{"compound": "Ti₂GeC MAX phase", "system": "(0001) face", "method": "DFT (r2SCAN)", "surface formation energy [J m-2]": 2.6}
{"compound": "CaZn₂F₆", "space_group": "P3̄1m", "system": "(21̄1̄2) face", "method": "r2SCAN+rVV10", "surface formation energy [J m-2]": 0.7}
{"compound": "Zr2Se3S3", "space_group": "Pm", "system": "(001) surface", "method": "r2SCAN+rVV10", "surface formation energy [J m-2]": 0.2}
{"compound": "lithium niobate-type ZnGeO₃", "method": "PBEsol, with the gap widened to HSE06's", "optical dielectric constant ε∞ with the gap opened to match HSE06": 4.2, "ε_static (Eg widened to the HSE06 value)": 19.2}
{"compound": "GeVO₄", "space_group": "I4₁md", "method": "DFT (r2SCAN)", "volume [Å^3/atom]": 10}
{"compound": "MgGa2Te4", "space_group": "I-4", "method": "hybrid DFT (HSE06)", "calculated energy gap [eV]": 2.3}
{"compound": "Fe₂CoAl₂B₂", "space_group": "Cmmm", "method": "DFT (r2SCAN)", "remark": "the magnetic order is undecided", "magnetic moment per atom [μB/atom]": 0.0}
{"compound": "Ca3WO6", "space_group": "P21/c", "method": "hybrid DFT (HSE06)", "magnetic moment per atom [μB/atom]": 0.0}
{"compound": "Sn₄SbSe₇", "space_group": "P3̄m1", "system": "spin-orbit: if heavy", "method": "Ziman's formula (on r2SCAN's electron-phonon coupling, with PBEsol's spin-orbit correction)", "temperature coefficient of the phonon-limited resistivity at room temperature (r2SCAN, with any spin-orbit correction) [% per K]": 0.340}
{"compound": "Mg₂SiO₄", "space_group": "Fd3̄m", "method": "DD-RSH-CAM", "calculated minimum direct energy gap less the fundamental gap with the dielectric-dependent range-separated hybrid DD-RSH-CAM [eV]": 0.03}
{"compound": "Pd₂Se₃", "space_group": "Pmmn", "method": "Meep, on r2SCAN with the gap of HSE06", "polarization extinction ratio (PER) of the wire grid at 365 nm [dB]": 29.5, "wire grid polarizer transmission (365 nm) [%]": 65}
{"compound": "Mg₂ZnS₃", "space_group": "Cmc2₁", "system": "temperature: 300", "method": "DFT (r2SCAN)", "largest eigenvalue of κ_lat (r2SCAN, phonon BTE, T = 300 K) [W/mK]": 15.87, "r2SCAN-BTE orientationally averaged lattice thermal conductivity at room temperature in the isotopically pure limit [W/mK]": 14.73, "four-phonon scattering fraction for heat-carrying modes at room temperature from the Boltzmann transport equation with r2SCAN [%]": 9.5, "mean free path above which phonons carry half of the heat at room temperature (Boltzmann transport, r²SCAN) [nm]": 102.8, "r2SCAN phonon thermal conductivity in the a direction at room temperature from Boltzmann transport theory [W/mK]": 12.75, "b-axis lattice thermal conductivity at room temperature from the Boltzmann transport equation with r2SCAN [W/mK]": 13.82}
{"compound": "Hf₃ZnN", "space_group": "Cmcm", "method": "r2SCAN, with independent particles", "k (film, λ = 365 nm)": 2.01, "film refractive index at 365 nm": 2.39}
{"compound": "BaCa₂Y₆O₁₂", "space_group": "P6̄", "system": "(101̄0) face", "method": "DFT (r2SCAN)", "surface formation energy [J m-2]": 1.0}
{"compound": "Sr₃GaWO₇", "space_group": "I4mm", "method": "r2SCAN+U", "ΔEf [eV atom⁻¹]": -2.8}
{"compound": "SrLaMnSbO₆", "space_group": "Pc", "method": "r2SCAN+U", "max. atomic moment [Bohr magnetons]": 4.21, "volume magnetization μ0M [T]": 0.00, "magnetic energy difference ΔE = E_other − EFM (lowest-energy other order) [meV per magnetic atom]": -14}